According to DFT (r2SCAN), a Ta atom occupying a Hf lattice site (Ta_Hf) in Sc5HfCu4 (P4/mmm, #123) (substituted fraction x = 1/4) has a unit cell dimension a of 3.204 angstrom, a lattice constant c of 17.58 angstrom, an average of the 12 shortest interatomic distances from the doping site of 3.163 angstrom and a volumetric strain based on volume per atom of -0.938 %.
According to DFT (r2SCAN), BaPd3Ge (Imma, #74) has a unit cell dimension a of 5.770 angstrom, a lattice constant b of 9.383 angstrom and a lattice constant c of 8.050 angstrom.
At the DFT (r2SCAN) level, SrVCoP2 (I-4m2, #119) shows a unit cell dimension a of 3.835 angstrom and a lattice constant c of 12.14 angstrom.
According to r²SCAN+D3(BJ), a Te atom occupying a S lattice site (Te_S) (next to 1 Ta and 2 V) in Ta2WVS8 (Pmm2, #25) (substituted fraction x = 1/16) has a unit cell dimension a of 3.276 angstrom, a lattice constant b of 12.46 angstrom, a lattice constant c of 5.674 angstrom, an average of the 3 shortest interatomic distances from the doping site of 2.722 angstrom and a volumetric strain based on volume per atom of 2.979 %.
According to DFT (r2SCAN), Y6P5As (C2/m, #12) has a unit cell dimension a of 6.990 angstrom, a lattice constant b of 12.11 angstrom, a lattice constant c of 6.990 angstrom, a mass density of 4.545 g/cm3, a mean nearest-neighbour (NN) spacing of 2.837 angstrom and an angle β between the conventional lattice vectors a and c of 109.5 deg.
According to DFT (r2SCAN), a C atom occupying a N lattice site (C_N) (next to 5 Hf and 1 Zr) in Hf3Zr2N4 (C2/m, #12) (x_C = 12.5%) has a unit cell dimension a of 10.70 angstrom, a lattice constant b of 3.215 angstrom, a lattice constant c of 7.933 angstrom, an average of the 6 shortest interatomic distances from the doping site of 2.275 angstrom and a volumetric strain based on volume per atom of 0.853 %.
According to DFT (r2SCAN), a Se atom occupying a P lattice site (Se_P) in CdSnPAs (P1, #1) (substituted fraction x = 1/10) has a unit cell dimension a of 6.050 angstrom, a lattice constant b of 6.064 angstrom, a lattice constant c of 7.313 angstrom, an average of the 4 shortest interatomic distances from the doping site of 2.736 angstrom and a volumetric strain based on volume per atom of 1.483 %.
At the hybrid DFT (HSE06) level, TiVO4 (Pmc21, #26) shows a unit cell dimension a of 3.681 angstrom, a lattice constant b of 8.928 angstrom and a lattice constant c of 5.806 angstrom.
At the DFT (r2SCAN) level, a Cu atom occupying a Pt lattice site (Cu_Pt) (4-fold site) in Sr2MnPt3Si4 (C222, #21) (substituted fraction x = 1/9) shows a unit cell dimension a of 6.036 angstrom, a lattice constant b of 6.037 angstrom, a lattice constant c of 10.12 angstrom, an average of the 4 shortest interatomic distances from the doping site of 2.512 angstrom and a volumetric strain based on volume per atom of -0.041 %.
At the DFT (r2SCAN) level, a Ru atom occupying a Ta lattice site (Ru_Ta) in K3HfTa2O9 (P-3m1, #164) (substituted fraction x = 1/6) shows a unit cell dimension a of 5.702 angstrom, a lattice constant c of 6.987 angstrom, an average of the 6 shortest interatomic distances from the doping site of 1.866 angstrom and a volumetric strain based on volume per atom of -0.912 %.
At the DFT (r2SCAN) level, a Sn atom occupying an Al lattice site (Sn_Al) in CoPtNiAl (Cm, #8) (substituted fraction x = 1/9) shows a unit cell dimension a of 4.734 angstrom, a lattice constant b of 2.733 angstrom, a lattice constant c of 8.247 angstrom, an average of the 12 shortest interatomic distances from the doping site of 2.736 angstrom and a volumetric strain based on volume per atom of 1.770 %.
At the r²SCAN+rVV10 level, Li2OsCl6 (R-3) shows a unit cell dimension a of 6.159 angstrom and a lattice constant c of 17.06 angstrom.
At the DFT (r2SCAN) level, HgMnO3 (R-3) shows a unit cell dimension a of 5.138 angstrom and a lattice constant c of 15.46 angstrom.
According to DFT (r2SCAN), a Mn atom occupying an In lattice site (Mn_In) in zinc-blende InAs (x_Mn = 25%) has a unit cell dimension a of 6.013 angstrom, an average of the 4 shortest interatomic distances from the doping site of 2.502 angstrom and a volumetric strain based on volume per atom of -4.634 %.
According to DFT (r2SCAN), Zr2TiMo3N6 (P312, #149) has a unit cell dimension a of 5.079 angstrom and a lattice constant c of 5.726 angstrom.
According to hybrid DFT (HSE06), NaCd2InS4 (I-42m, #121) has a unit cell dimension a of 6.066 angstrom, a lattice constant c of 11.36 angstrom, a mass density of 3.902 g/cm3, a mean nearest-neighbour (NN) spacing of 2.521 angstrom and a shortest interatomic distance of 2.467 angstrom.
According to DFT (r2SCAN), a F atom occupying an O lattice site (F_O) in tetragonal YOCl (substituted fraction x = 1/8) has a unit cell dimension a of 3.873 angstrom, a lattice constant c of 6.719 angstrom, an average of the 4 shortest interatomic distances from the doping site of 2.382 angstrom and a volumetric strain based on volume per atom of -0.586 %.
According to DFT (r2SCAN), LaPd8In2 (P-1, #2) has a unit cell dimension a of 4.178 angstrom, a lattice constant b of 6.544 angstrom, a lattice constant c of 7.562 angstrom, a mass density of 10.70 g/cm3, a mean nearest-neighbour (NN) spacing of 2.756 angstrom and a shortest interatomic distance of 2.703 angstrom.
According to DFT-PBEsol, a Pd atom occupying a Lu lattice site (Pd_Lu) in M'-type LuTaO4 (substituted fraction x = 1/4) has a unit cell dimension a of 4.937 angstrom, a lattice constant b of 5.713 angstrom, a lattice constant c of 5.161 angstrom, an average of the 8 shortest interatomic distances from the doping site of 2.385 angstrom and a volumetric strain based on volume per atom of 3.195 %.
According to DFT (r2SCAN), Cd substituting for Al (12-fold site) in YRhAl5 (P4/mmm) (2.5% Cd) has a unit cell dimension a of 4.280 angstrom, a lattice constant c of 6.895 angstrom and a volumetric strain based on volume per atom of 0.452 %.
According to DFT (r2SCAN), ordered Hg0.2Zn0.8S0.8Se0.2 (Imm2, #44) has a unit cell dimension a of 3.908 angstrom, a lattice constant b of 3.910 angstrom, a lattice constant c of 27.97 angstrom, a mass density of 5.202 g/cm3, a mean nearest-neighbour (NN) spacing of 2.374 angstrom and a shortest interatomic distance of 2.339 angstrom.
At the DFT (r2SCAN) level, Sc3InO (Pm-3m, #221) shows a unit cell dimension a of 4.434 angstrom.
At the DFT (r2SCAN) level, a Sn atom occupying a Si lattice site (Sn_Si) in Y2Pd5Si2 (P4/mmm, #123) (substituted fraction x = 1/8) shows a unit cell dimension a of 4.170 angstrom, a lattice constant c of 9.004 angstrom, an average of the 5 shortest interatomic distances from the doping site of 2.582 angstrom and a volumetric strain based on volume per atom of 2.037 %.
According to DFT (r2SCAN), a S atom occupying an O lattice site (S_O) (site 2 of 2) in CrO2 (Pnma, #62) (x_S = 12.5%) has a unit cell dimension a of 9.459 angstrom, a lattice constant b of 2.898 angstrom, a lattice constant c of 4.805 angstrom, an average of the 3 shortest interatomic distances from the doping site of 2.418 angstrom and a volumetric strain based on volume per atom of 5.452 %.